transition-state theory on PBEsol with r²SCAN+rVV10's prefactor gives a germanium adatom on tantalum (100) (remark: the same calculation in r2SCAN+rVV10 missed its lab check on barriers; the prefactor is assumed, and may be tenfold off) a Γex per path for adatom exchange with a surface atom at 25 °C of 3.9e-28 s⁻¹, a Γex per path for adatom exchange with a surface atom at 100 °C of 4.4e-20 s⁻¹, a Γex per path for adatom exchange with a surface atom at 250 °C of 6.8e-11 s⁻¹ and a Γex per path for adatom exchange with a surface atom at 400 °C of 8.4e-06 s⁻¹.